First-principles data

PdTeI in P42/mmc; G0W0@r2SCAN; G0W0 electron inelastic mean free path at 5 eV 1.6 nm; τh at 2 eV (G₀W₀) 6.7 fs; hot-hole inelastic mean free path λh at 2 eV from one-shot GW 1.3 nm
lithium zinc selenide LiZn3Se4 in I-42m; G0W0@r2SCAN; G0W0 electron inelastic mean free path at 5 eV 1.7 nm; τh at 2 eV (G₀W₀) 0.7 fs; hot-hole inelastic mean free path λh at 2 eV from one-shot GW 0.223 nm